Computed values

Q: What does r2SCAN on HSE06 geometries give for Ca on Al's site next to Zn on Al's site in wurtzite AlN (P63mc) (charge 0, spin 1, about C1 symmetry, nucleus: Al with 4 N at 1.86 to 1.89 Å, 3.99 Å from the atom with the most spin) (remark: the isotropic part lacks core polarization)?
A: The isotropic ²⁷Al hyperfine coupling a is -12.9 MHz and the axial ²⁷Al hyperfine coupling b (A∥ = a + 2b) is 0.24 MHz.

Task: estimate the DD-PBE0 on HSE06 geometries result for a substitutional Mg impurity at the Al site neighboring a substitutional Si impurity at the Al site in theta-aluminum oxide (charge -1, spin 1/2, on the Al site with 4 O at a mean 1.77 Å and the Al site with 6 O at a mean 1.93 Å, about C1 symmetry, nucleus: Al with 6 O at 1.82 to 2.05 Å, 3.31 Å from the atom with the most spin) (remark: this charge is never the stable one; the isotropic part lacks core polarization).
Answer: isotropic ²⁷Al hyperfine coupling a 69.7 MHz and axial ²⁷Al hyperfine coupling b (A∥ = a + 2b) 3.63 MHz